We ran r²SCAN+rVV10 on tetragonal PBrCl<sub>4</sub> in P4/nmm and found that its B<sub>0</sub> is 13 GPa.
When monoclinic Zr<sub>2</sub>SiO<sub>6</sub> in P2/c is calculated with r2SCAN, the enthalpy of formation is -3.48 eV per atom.
When ZnFeCrO4 in Imma is calculated with r²SCAN+U, the modulus of rigidity (G) is 77 GPa and the Young's modulus is 203 GPa.
We ran r2SCAN on Sr3La2Sb4 in P21/c and found that its magnetic moment per atom is 0.00 Bohr magnetons per atom.
We ran r²SCAN+rVV10 on wurtzite LiBr and found that its magnetic moment per atom is 0.00 Bohr magnetons per atom.
When hexagonal TiAlS<sub>3</sub> in P6<sub>3</sub>/mmc is calculated with r²SCAN+rVV10 (remark: the magnetic order is undecided), the largest site-resolved magnetic moment is 0.47 Bohr magnetons, the saturation magnetization is 0.00 T, the magnitude of the spin polarisation P at the Fermi energy is 0.00 % and the E(lowest non-FM order) − E(FM) is -2 meV per magnetic atom.
When monoclinic HgNa<sub>2</sub>SiO<sub>4</sub> in Pc is calculated with r2SCAN, the mass density is 5.04 g/cm3, the energy relative to the most stable decomposition products is 42 meV atom⁻¹ and the cohesion energy is 4.30 eV per atom.
We ran LDA on B2 RuSi and found that its magnetic moment per atom is 0.00 Bohr magnetons per atom.
When orthorhombic Cr<sub>2</sub>Y<sub>2</sub>S<sub>5</sub> in Pnma is calculated with r²SCAN+rVV10, the V/N is 19.6 Å³/atom.
We ran r2SCAN on orthorhombic GeWO<sub>5</sub> in Pmc2<sub>1</sub> and found that its enthalpy of formation is -2.05 eV per atom.
When triclinic FeLiP<sub>2</sub>O<sub>7</sub>(011) in P-1 is calculated with r²SCAN+U, the γ<sub>surf</sub> is 0.55 J/m².
We ran r²SCAN+DMFT at 600 K with U = 5.8 eV, J = 0 eV and a fixed double counting, paramagnetic on trigonal VC<sub>7</sub>S<sub>2</sub> in P3 (u: 5.8, j: 0.0, double counting: fixed, bands: r2scan, kelvin: 600) and found that its paramagnetic DMFT band gap is 0.0 eV, its DMFT mass enhancement 1/Z is 1.27, its electronic specific heat coefficient γ per formula unit from dynamical mean-field theory is 11.7 mJ/(mol K²), its largest long-lived local moment along one axis in paramagnetic DMFT is 0.24 Bohr magnetons and its maximum DMFT instantaneous local moment √⟨m_z²⟩ is 1.58 Bohr magnetons.
We ran r2SCAN on tetragonal SiO<sub>2</sub> in I4<sub>1</sub>/amd and found that its enthalpy of formation is -2.81 eV per atom. When SiO2 (phase not stated) is measured, the formation enthalpy is -910.9 kJ/mol (298 K).
When trigonal Bi<sub>2</sub>AgTe<sub>4</sub> in P3m1 is calculated with r²SCAN+rVV10, the V/N is 31.4 Å³/atom.
We ran r2SCAN on MgFeAlSbTe3 in Pc and found that its magnetic moment per atom is 0.00 Bohr magnetons per atom.
We ran r²SCAN, with a core hole on triclinic W<sub>4</sub>Sb<sub>2</sub>Se<sub>11</sub> in P1 (element: Sb) and found that its mean Sb 3d5/2 BE (with core hole) is 528.79 eV and its range of Sb 3d5/2 core-level binding energies across sites is 0.04 eV.
When the (110) surface of BaNdV2O6 in P4/mmm is calculated with r2SCAN, the WF is 3.89 eV.
When Sr9La6Al6Tc4O35 in Immm is calculated with HSE06, the theoretical direct gap E<sub>g</sub>^dir is 3.19 eV.
When rock-salt YAs in Fm-3m is calculated with the RPA on formation and cohesion (on r²SCAN's orbitals), the E<sub>f</sub> (RPA) is -1.73 eV per atom and the RPA cohesive energy is 5.27 eV per atom. Measurements on YAs (Fm-3m) find a formation enthalpy of -77.4 kcal/mol (NaCl structure) and a cohesive energy of 1043 kJ/mol (heats of formation).
We ran r²SCAN+rVV10 on triclinic ZnPdGa2Te5 in P1, No. 1 and found that its enthalpy of formation is -0.39 eV per atom.
When tetragonal Pd<sub>13</sub>Ni<sub>3</sub>Te<sub>2</sub> in P4/mmm is calculated with r2SCAN, the largest site-resolved magnetic moment is 1.38 Bohr magnetons, the saturation magnetization is 0.07 T and the magnitude of the spin polarisation P at the Fermi energy is 9 %.
When tetragonal TiInYO<sub>5</sub> in P-4m2 is calculated with r2SCAN, the enthalpy of formation is -3.00 eV per atom.
When ZnGaAlO4 in P3m1 is calculated with r2SCAN, the theoretical bandgap energy is 2.50 eV.
We ran HSE06 on rhombohedral MgTe in R3m and found that its theoretical bandgap energy is 1.86 eV. In experiments on MgTe (phase not stated), the band gap is 3.5 eV (approximate value).